First-principles data

Calculations on K2Au2P2Se6 [C2/m, #12] with r2SCAN+rVV10 shifted to the HSE06 gap yield a n(0) of 2.54, an electronic dielectric constant of 6.43, a refractive index at a wavelength of 589 nm of 2.84, a long-wavelength birefringence of 0.054, a birefringence Δn at 589 nm of 0.231 and an optical absorption edge at 1 μm⁻¹ (direct transitions only) of 2.08 eV.

With r2SCAN, we obtain for V3GaC [Cmcm] an incompressibility of 195 GPa.

With r2SCAN, we obtain for Nb5Rh4Cu [P4/mmm] a reflectance (λ = 450 nm) of 58 %, a reflectance (λ = 550 nm) of 63 %, a reflectance (λ = 633 nm) of 61 % and a reflectance (λ = 650 nm) of 60 %.

Calculations on IrPdIn2 [P4/mmm, #123] with r2SCAN yield a reflectance (λ = 450 nm) of 44 %, a reflectance (λ = 550 nm) of 48 %, a reflectance (λ = 633 nm) of 49 % and a reflectance (λ = 650 nm) of 49 %.

With r2SCAN, we obtain for SrAu2Zn [R-3m, #166] a reflectance (λ = 450 nm) of 59 %, a reflectance (λ = 550 nm) of 65 %, a reflectance (λ = 633 nm) of 70 % and a reflectance (λ = 650 nm) of 71 %.

With r2SCAN, we obtain for Mg12In5Bi2 [C2/m] a computed band gap of 0.0 eV.

Calculations on BaScPt2Ga2 [P-3m1] with r2SCAN yield an incompressibility of 83 GPa.

With r2SCAN, we obtain for LaY5Cu4 [P4/mmm, #123] a number of 5d electrons per lanthanum atom in filled states of 2.5, a La 5d-band center vs. EF (occupied states) of -0.89 eV, a number of 4f electrons per lanthanum atom in filled states of 0.1, a La 4f-band center vs. EF (occupied states) of -0.50 eV, a number of 4d electrons per yttrium atom in filled states of 2.2 and an Y 4d-band center vs. EF (occupied states) of -1.78 eV.